Computed values

r2SCAN+D3(BJ) gives an atomically thin sheet of Nb3Te2 (space group I4/mmm) (2 layers) a calculated band gap of 0.00 eV.

HSE06 gives a (110) slab of VNi5 (space group C2/m) (12.5 Å film) (remark: doubtful: it includes the strain energy of another functional's geometry) a surface energy σ of 2.60 J/m².

HSEsol gives a (010) slab of CaY3Bi4 (space group P2/c) (8.8 Å film) (remark: doubtful: it includes the strain energy of another functional's geometry) a surface energy σ of 0.81 J/m².

LDA gives a substitutional F impurity at the O site in CsK4CuO2Se (space group P4/mmm) (1 in 8) (remark: doubtful) a total magnetization of the cell of 0.000 μ_B and a largest local magnetic moment (spin contribution) of 0.000 μ_B.

LDA predicts that a (100) slab of Ga5NAs4 (space group Imm2) (3.8 Å film) has an ionization energy of 5.60 eV.

OFR2 gives Nb2VMo (space group Fm-3m) a D(E) averaged from about 0.4 eV below to about 0.4 eV above EF of 1.269 states/eV per atom.

r2SCAN gives Mg2Hf2Zn3Cd (space group Fmmm) a density ρ of 8.155 g/cm³, a mean distance to the closest neighbouring atom of 2.856 angstrom, an a of 7.018 angstrom, a b lattice parameter of 9.015 angstrom, a unit-cell parameter c of 9.193 angstrom and an average bond length from Zn to its 14 closest atoms of 3.063 angstrom.

vdW-DF3-opt1 gives the (001) surface of TaCu (space group P4/nmm) (15.1 Å film) a D(E) averaged from about 0.2 eV below to about 0.2 eV above EF of 1.026 states/eV per atom.

PBEsol gives RuTlF6 (space group R-3) a largest local magnetic moment (spin contribution) of 1.716 μ_B.

GAM predicts that a substitutional O impurity at the N site in Sr2RhPtN (space group P4/mmm) (1 in 6) has a D(E) averaged from about 0.4 eV below to about 0.4 eV above EF of 0.391 states/eV per atom.

HSE06 gives Zr2Al3 (space group P4/m) a D(E) averaged from about 0.2 eV below to about 0.2 eV above EF of 0.424 states/eV per atom.

rev-vdW-DF2 gives a (10-10) slab of LaScCu4 (space group P6/mmm) (14.6 Å film) a work function Φ of 4.15 eV.